DFT results

Task: estimate the DFT-LDA result for Hf3S4SeTe [#156] (+1.6% biaxial strain in the (0001) plane, other dimensions held).
Answer: DOS near EF (about ±0.2 eV) 0.209 states/eV per atom

Task: estimate the r2SCAN meta-GGA result for RuNi2Al3 [#164] (-0.75% biaxial strain in the (11-20) plane).
Answer: DOS near EF (about ±0.2 eV) 0.483 states/eV per atom, strain energy per atom 1.566 meV/atom and average in-plane normal stress (+ tensile, − compressive) -2.804 GPa